Crystal; Space group; Theory; Formation enthalpy [eV/atom]
rhombohedral RbPdF3; R-3m; HSE06 hybrid DFT; -1.97
CsCr3Te3; P63/m; r2SCAN+rVV10; -0.58
Y2RuSi2; C2/m; r2SCAN meta-GGA; -0.92
orthorhombic Cs4PbSnBi4; I222; HSE06 hybrid DFT; -0.34